When Be4RhGe (F-43m, No. 216) is calculated with DFT-PBE, the net moment is 0.0 μB per atom.

When rubidium hydride (RbH) (Cmcm, No. 63) is calculated with r2SCAN+rVV10, the net moment is 0.0 μB per atom.

When TiAlCsO4 (Imm2, No. 44) is calculated with DFT-r2SCAN, the net moment is 0.0 μB per atom.

When PbIO3F (Pca21, No. 29) is calculated with r2SCAN+rVV10, the net moment is 0.0 μB per atom.